{"compound": "Ba4Bi3", "space_group": "I-43d", "method": "r2SCAN+rVV10, for its lowest face", "surface energy γ [J/m²]": 0.51, "ionisation potential (IP) of the facet [eV]": 2.57}
{"compound": "tetragonal ZnInGaSnN4", "space_group": "I-4", "method": "r²SCAN", "ρ_calc [g/cm^3]": 6.58, "E_compound − E_competing phases [meV atom⁻¹]": 21, "atomization energy per atom [eV/atom]": 3.85}